DFT-r2SCAN predicts that a (11-20)-oriented Al5P4As surface in R3m (thickness t = 7.8 Å) (remark: doubtful: it includes the strain energy of another functional's geometry) has a surface energy of 0.98 J/m². DFT (LDA) gives a (100)-oriented Ni2GeSi surface in Pmn21 (thickness t = 5.0 Å) (remark: doubtful: it includes the strain energy of another functional's geometry) a surface energy of 2.01 J/m². DFT-PBE gives a (001)-oriented MgC2 surface in I4/mmm (thickness t = 14.1 Å) (remark: doubtful: it includes the strain energy of another functional's geometry) a surface energy of 0.97 J/m². PET-OMAD-S (machine-learned potential) predicts that a (100)-oriented TaWGe2Si2 surface in C2/m (thickness t = 4.1 Å) has a surface energy of 1.76 J/m². revPBE predicts that a (11-20)-oriented Ga4AlP5 surface in R3m (thickness t = 7.6 Å) (remark: doubtful: it includes the strain energy of another functional's geometry) has a surface energy of 0.70 J/m². MACE-MPA-0 (machine-learned potential) predicts that the (010) surface of Ta2WCN2 in Amm2 (8.8 Å film) has a surface energy of 2.36 J/m². DFT-PBE gives a (010)-oriented HfPtSi2 surface in Pmn21 (thickness t = 22.8 Å) (remark: doubtful: it includes the strain energy of another functional's geometry) a surface energy of 1.75 J/m². PET-MAD-S 1.6 (machine-learned potential) predicts that a (311)-oriented AuGe2 surface in Fm-3m (thickness t = 3.7 Å) has a surface energy of 0.73 J/m². DFT-r2SCAN gives the (10-10) surface of PtSb2 in P-3m1 (6.9 Å film) (remark: doubtful: it includes the strain energy of another functional's geometry) a surface energy of 0.64 J/m². MACE-MPA-0 (machine-learned potential) predicts that a (111)-oriented L12 Pt3Mn surface in Pm-3m (thickness t = 9.1 Å) has a surface energy of 1.67 J/m². PET-OMAD-S (machine-learned potential) predicts that a (100)-oriented CuSeS surface in Pca21 (thickness t = 12.0 Å) has a surface energy of 0.25 J/m². r2SCAN+rVV10 predicts that a (001)-oriented CaAg surface in Cmcm (thickness t = 7.0 Å) (remark: doubtful: it includes the strain energy of another functional's geometry) has a surface energy of 0.84 J/m². DFT (LDA) gives a (110)-oriented WAs surface in I41md (thickness t = 4.7 Å) a surface energy of 1.37 J/m². MS2 predicts that a (010)-oriented ferroelectric NaNO2 surface (thickness t = 8.1 Å) (remark: doubtful: it includes the strain energy of another functional's geometry) has a surface energy of 0.41 J/m². DFT-PBEsol gives a (001)-oriented Ta4InTe4Se4 surface in F-43m (thickness t = 11.0 Å) a surface energy of 0.29 J/m². PET-OMAD-S+D3(BJ) (machine-learned potential) gives a (11-20)-oriented In4AlP3As2 surface in R3m (thickness t = 4.2 Å) a surface energy of 0.81 J/m². DFT-PBEsol gives a (100)-oriented NdRh2Si2 surface in I4/mmm (thickness t = 4.0 Å) a surface energy of 2.02 J/m². MACE-MPA-0 (machine-learned potential) predicts that a (11-20)-oriented W6Mo surface in R-3 (thickness t = 11.9 Å) has a surface energy of 3.53 J/m². DFT-PBE predicts that a (110)-oriented zinc blende GaAs surface (thickness t = 4.1 Å) has a surface energy of 0.44 J/m². In experiments on it, the surface energy is 0.87 J/m² ((110) face, fracture energy, fracture experiments). MACE-MPA-0 (machine-learned potential) gives a (110)-oriented chalcopyrite CuInS2 surface (thickness t = 9.9 Å) a surface energy of 0.42 J/m². DFT-PBEsol predicts that a (100)-oriented WCu surface in P4/nmm (thickness t = 9.5 Å) has a surface energy of 2.72 J/m². DFT-r2SCAN predicts that a (001)-oriented CdHfO3 surface in C2/m (thickness t = 14.1 Å) (remark: doubtful: it includes the strain energy of another functional's geometry) has a surface energy of 1.01 J/m². CHGNet 0.3.0 (machine-learned potential) predicts that a (100)-oriented MnP surface in Pnma (thickness t = 10.3 Å) has a surface energy of 1.24 J/m². SCC-DFTB (tight binding) predicts that a (0001)-oriented 4H-Ag surface (thickness t = 7.0 Å) (remark: doubtful: the k-mesh, or the interpolation on it, may be too coarse) has a surface energy of 1.11 J/m². In the lab, Ag (Fm-3m) shows a mean surface energy of 1.14 J/m². DFT-PBE gives a (11-20)-oriented Al2CS surface in R3m (thickness t = 10.2 Å) (remark: doubtful: it includes the strain energy of another functional's geometry) a surface energy of 1.03 J/m². DFT-PBE gives a (110)-oriented MgPb surface in P4/mmm (thickness t = 13.1 Å) a surface energy of 0.44 J/m². DFT-PBE gives a (001)-oriented Ta2NbSi6 surface in C222 (thickness t = 19.8 Å) a surface energy of 2.39 J/m². DFT-r2SCAN gives a (010)-oriented GaAlSb2 surface in Cm (thickness t = 11.0 Å) (remark: doubtful: it includes the strain energy of another functional's geometry) a surface energy of 0.38 J/m². DFT-PBE predicts that a (100)-oriented Ca2Pd2Ge surface in Fdd2 (thickness t = 7.4 Å) (remark: doubtful: it includes the strain energy of another functional's geometry) has a surface energy of 1.08 J/m². DFT-PBEsol gives the (11-20) surface of PtSeTe in P3m1 (9.8 Å film) a surface energy of 0.95 J/m². PW91 gives a (11-20)-oriented WC-type MoP surface (thickness t = 6.4 Å) (remark: doubtful: it includes the strain energy of another functional's geometry) a surface energy of 2.31 J/m². DFT-PBE predicts that a (110)-oriented half-Heusler MgNiBi surface (thickness t = 4.4 Å) has a surface energy of 0.76 J/m².